First-principles data

Compound  Case  Functional  Remark  Intrinsic-atomic-orbital (IAO) charge of O (ground state) [e]
SiO2 on (111) silicon  O atom (bonded to 2 Si at 1.62 to 1.64 Å with an angle of 140°; 2.6 Å from the defect's centre; 5.1 Å into the amorphous SiO2 from the other interface) at an O vacancy (charge 0; 5.6 Å into the amorphous SiO2 from the interface) in a stack  DFT-HSE06  one small model of the interface  -0.91
SiO2 on polar 4H-SiC surfaces  O atom (bonded to 2 Si at 1.59 to 1.60 Å with an angle of 133°; 3.0 Å from the defect's centre; 1.8 Å into the amorphous SiO2 from the interface at the C face (000-1) of 4H-SiC) at a C dangling bond (backed by three Si) with added F (charge 0; 0.2 Å into the 4H-SiC from the interface at the C face (000-1) of 4H-SiC) in a stack  DFT-HSE06  one small model of the interface  -0.90
Al2O3 on (001) germanium  O atom (bonded to 1 Al at 1.86 Å and 2 Ge at 1.91 to 1.93 Å; 4.2 Å from the defect's centre; 0.6 Å into the amorphous Al2O3 from the interface) at a Ge dangling bond (backed by three Ge) with N in place of the Ge (charge -2; 1.2 Å into the Ge from the interface) in a stack  DFT-HSE06  one small model of the interface  -0.77
amorphous Al2O3 film on amorphous InGaZnO4  O atom (bonded to 1 Ga at 1.80 Å, 1 In at 2.07 Å and 1 Zn at 2.16 Å; 4.2 Å from the defect's centre; 5.0 Å into the amorphous InGaZnO4 from the interface) at C on O's site with added H (charge +7; 2.8 Å into the amorphous InGaZnO4 from the interface) in a stack  DFT-HSE06  one small model of the interface; includes a wider rearrangement of the stack; an unsure alignment; atoms move off their sites  -0.93